{"compound": "surface reaction Mo((CH3)3CN)2Cl2(a) → Mo(CH3C(CH2)(CH3)N)((CH3)3CN)Cl2(a) + H(a) on Mo(110) with a preadsorbed Cl density of 6.8 nm⁻²", "system": "1.75 nm² surface supercell", "method": "optB88-vdW//rev-vdW-DF2", "remark": "the same calculation in rev-vdW-DF2 missed its lab check on clean surfaces' barriers", "energy of the transition state relative to the gas-phase reactant [eV]": -0.98, "energy of the transition state less that on the clean surface, both relative to the gas [eV]": 3.75}